DFT results

Within PET-OMat-S (machine-learned potential), Ba3Hf3As5P (Cm) is found to have a formation enthalpy of -1.0 eV/atom.
Within r²SCAN-L, monoclinic BaSrCuSi2O7 (P21) (remark: doubtful: it includes the strain energy of another functional's geometry) is found to have a formation enthalpy of -2.7 eV/atom.
monoclinic Sr2SnRuO6 (C2/m) was studied in SevenNet-l3i5 (machine-learned potential), where its formation enthalpy equals -2.0 eV/atom.
monoclinic Pt3Cu7 (C2/m) was studied in PET-OMat-S (machine-learned potential), where its formation enthalpy equals -0.1 eV/atom.
Within HSE06, rhombohedral Ag3Cu4 (R3) is found to have a formation enthalpy of 0.1 eV/atom.
Within PET-OMat-S (machine-learned potential), rhombohedral Ca4Tl4S4Br3Cl (R3m) (remark: doubtful: it includes the strain energy of another functional's geometry) is found to have a formation enthalpy of -1.6 eV/atom.
CsRbTc2F12 (R-3m) was studied in PBEsol, where its formation enthalpy equals -2.3 eV/atom.
orthorhombic Nb3CN2 (Immm) was studied in r2SCAN, where its formation enthalpy equals -1.0 eV/atom.
rhombohedral Hf2Zr2Ti3N7 (R3m) was studied in PBEsol, where its formation enthalpy equals -1.9 eV/atom.
Within r2SCAN, triclinic Zr4Co3RuSi4 (P-1) is found to have a formation enthalpy of -0.8 eV/atom.
Within MS-B86bl, cubic BaSrSi (F-43m) (remark: doubtful: it includes the strain energy of another functional's geometry) is found to have a formation enthalpy of -0.3 eV/atom.
PtNi2Cu3Al6 (I4mm) was studied in LDA (remark: doubtful: it includes the strain energy of another functional's geometry), where its formation enthalpy equals -0.5 eV/atom.
Within HSE06, tetragonal CaAg4Zn2 (I4/mmm) (remark: doubtful: it includes the strain energy of another functional's geometry) is found to have a formation enthalpy of -0.2 eV/atom.
Within r2SCAN, tetragonal MgIn4Ga4 (I4/mmm) (remark: doubtful: it includes the strain energy of another functional's geometry) is found to have a formation enthalpy of 0.1 eV/atom.
monoclinic Al8C2S7O (Cm) was studied in AM05 (remark: doubtful: it includes the strain energy of another functional's geometry), where its formation enthalpy equals -0.9 eV/atom.
Within PBEsol, Pt5NiCu4 (P4/mmm) is found to have a formation enthalpy of -0.1 eV/atom.